First-principles data

bare Ru(0001), (cyclopentadienyl)trimethoxohafnium adsorbed on a full inhibitor layer of aniline (bound by aniline → C6H6N* + ½ H2; 1.9 per nm²), less one molecule per cell,, 1.57 nm² cell | transition-state theory on optB88-vdW//r2SCAN+rVV10 (remark: not checked against measurements; with estimated vibrations) | activation energy of non-dissociative desorption at 250 °C (Arrhenius): 1.63 eV | log10 of the rate constant for non-dissociative desorption in s⁻¹ at 150 °C: 3.6 | log10 of the rate constant for non-dissociative desorption in s⁻¹ at 250 °C: 7.4 | log10 of the rate constant for non-dissociative desorption in s⁻¹ at 350 °C: 9.9
bare W(110), MoCl5 adsorbed on a full inhibitor layer of ethanol (bound by EtOH → C2H5O* + ½ H2; 6.7 per nm²), less one molecule per cell,, 1.48 nm² cell | transition-state theory on rev-vdW-DF2//r2SCAN+rVV10 (remark: not checked against measurements; each molecule is taken to wait as the bound ion; it binds more strongly between the inhibitors; the adsorbed precursor is ionized, so this holds only at about one per cell; the reference layer relaxed to a lower form; with estimated vibrations) | activation energy of non-dissociative desorption at 400 °C (Arrhenius): 1.62 eV | log10 of the rate constant for non-dissociative desorption in s⁻¹ at 250 °C: 1.2 | log10 of the rate constant for non-dissociative desorption in s⁻¹ at 400 °C: 4.7 | log10 of the rate constant for non-dissociative desorption in s⁻¹ at 550 °C: 6.9
β-Si3N4(0001) with 6.0 OH and 6.0 NH per nm², tetrakis(dimethylamido)hafnium adsorbed on a full inhibitor layer of bis(dimethylamino)dimethylsilane (bound by SiMe2(NMe2)2 + H* → SiC4H12N* + C2H7N; 2.0 per nm²), less one molecule per cell,, 1.50 nm² cell | transition-state theory on optB88-vdW//r2SCAN+rVV10 (remark: not checked against measurements; the slab has a lower form; with estimated vibrations) | activation energy of non-dissociative desorption at 250 °C (Arrhenius): 1.32 eV | log10 of the rate constant for non-dissociative desorption in s⁻¹ at 150 °C: 3.4 | log10 of the rate constant for non-dissociative desorption in s⁻¹ at 250 °C: 6.4 | log10 of the rate constant for non-dissociative desorption in s⁻¹ at 350 °C: 8.4
bare TiN(100) surface, MoF6 adsorbed on a full inhibitor layer of bis(dimethylamino)dimethylsilane (bound by SiMe2(NMe2)2 → SiC4H12N* + C2H6N*; 1.1 per nm²), less one molecule per cell,, A = 1.78 nm² per cell | transition-state theory on r2SCAN+rVV10 (remark: not checked against measurements; with estimated vibrations) | activation energy of non-dissociative desorption at 400 °C (Arrhenius): 5.79 eV | base-10 logarithm of the Arrhenius A factor for non-dissociative desorption in s⁻¹ at 400 °C: 17.8 | log10 of the rate constant for non-dissociative desorption in s⁻¹ at 250 °C: -38.0 | log10 of the rate constant for non-dissociative desorption in s⁻¹ at 400 °C: -25.5 | log10 of the rate constant for non-dissociative desorption in s⁻¹ at 550 °C: -17.7
amorphous SiO2 film surface with an areal OH density of 4.1/nm², bis(cyclopentadienyl)ruthenium adsorbed on a full inhibitor layer of trimethoxy(propyl)silane (bound by Si(nPr)(OMe)3 + H* → SiC5H13O2* + CH4O; 2.8 per nm²), A = 1.45 nm² per cell | transition-state theory on r2SCAN+rVV10 (remark: not checked against measurements; one patch of a glass that a learned potential made; the slab has a lower form; with estimated vibrations) | activation energy of non-dissociative desorption at 250 °C (Arrhenius): 0.40 eV | base-10 logarithm of the Arrhenius A factor for non-dissociative desorption in s⁻¹ at 250 °C: 16.3 | log10 of the rate constant for non-dissociative desorption in s⁻¹ at 150 °C: 11.5 | log10 of the rate constant for non-dissociative desorption in s⁻¹ at 250 °C: 12.5 | log10 of the rate constant for non-dissociative desorption in s⁻¹ at 350 °C: 13.1
amorphous Al2O3 film surface with an areal OH density of 7.2/nm², tricarbonyl(1,3-cyclohexadiene)ruthenium adsorbed, A = 1.11 nm² per cell | transition-state theory on r2SCAN+rVV10 (remark: not checked against measurements; one patch of a glass that a learned potential made; the slab has a lower form) | activation energy of non-dissociative desorption at 250 °C (Arrhenius): 0.83 eV | base-10 logarithm of the Arrhenius A factor for non-dissociative desorption in s⁻¹ at 250 °C: 18.4 | log10 of the rate constant for non-dissociative desorption in s⁻¹ at 150 °C: 8.4 | log10 of the rate constant for non-dissociative desorption in s⁻¹ at 250 °C: 10.3 | log10 of the rate constant for non-dissociative desorption in s⁻¹ at 350 °C: 11.6 | log10 of the rate constant for non-dissociative desorption in s⁻¹ at 450 °C: 12.5
amorphous TiO2 film surface with an areal OH density of 4.1/nm², tricarbonyl(2,3-dimethylbutadiene)ruthenium adsorbed, A = 1.46 nm² per cell | transition-state theory on r2SCAN+rVV10 (remark: not checked against measurements; one patch of a glass that a learned potential made) | activation energy of non-dissociative desorption at 250 °C (Arrhenius): 0.90 eV | base-10 logarithm of the Arrhenius A factor for non-dissociative desorption in s⁻¹ at 250 °C: 18.2 | log10 of the rate constant for non-dissociative desorption in s⁻¹ at 150 °C: 7.5 | log10 of the rate constant for non-dissociative desorption in s⁻¹ at 250 °C: 9.6 | log10 of the rate constant for non-dissociative desorption in s⁻¹ at 350 °C: 10.9 | log10 of the rate constant for non-dissociative desorption in s⁻¹ at 450 °C: 11.9
clean (111) facet of Cu, RuO4 adsorbed on a full inhibitor layer of hexanethiol (bound by HexSH → C6H13S* + ½ H2; 6.1 per nm²), A = 1.48 nm² per cell | transition-state theory on rev-vdW-DF2//r2SCAN+rVV10 (remark: not checked against measurements; the adsorbed precursor has a lower state, perhaps behind a barrier; with estimated vibrations) | activation energy of non-dissociative desorption at 250 °C (Arrhenius): 0.56 eV | log10 of the rate constant for non-dissociative desorption in s⁻¹ at 150 °C: 8.7 | log10 of the rate constant for non-dissociative desorption in s⁻¹ at 250 °C: 10.0 | log10 of the rate constant for non-dissociative desorption in s⁻¹ at 350 °C: 10.9
amorphous HfO2 with 6.7 OH per nm², tetrakis(dimethylamido)hafnium adsorbed on a full inhibitor layer of pyrrole (bound by pyrrole + OH* → C4H4N* + H2O; 3.3 per nm²), less one molecule per cell,, 1.19 nm² cell | transition-state theory on rev-vdW-DF2//r2SCAN+rVV10 (remark: not checked against measurements; one patch of a glass that a learned potential made; with estimated vibrations) | activation energy of non-dissociative desorption at 250 °C (Arrhenius): 0.80 eV | log10 of the rate constant for non-dissociative desorption in s⁻¹ at 150 °C: 9.5 | log10 of the rate constant for non-dissociative desorption in s⁻¹ at 250 °C: 11.4 | log10 of the rate constant for non-dissociative desorption in s⁻¹ at 350 °C: 12.6
monoclinic ZrO2(-111), hydroxylated (4.5 bridging OH per nm²), (1-ethyl-1,4-cyclohexadiene)(ethylbenzene)ruthenium adsorbed, A = 1.33 nm² per cell | transition-state theory on HSE06-D3(BJ)//r2SCAN+rVV10 (remark: not checked against measurements) | activation energy of non-dissociative desorption at 250 °C (Arrhenius): 1.25 eV | log10 of the rate constant for non-dissociative desorption in s⁻¹ at 150 °C: 3.4 | log10 of the rate constant for non-dissociative desorption in s⁻¹ at 250 °C: 6.3 | log10 of the rate constant for non-dissociative desorption in s⁻¹ at 350 °C: 8.2 | log10 of the rate constant for non-dissociative desorption in s⁻¹ at 450 °C: 9.5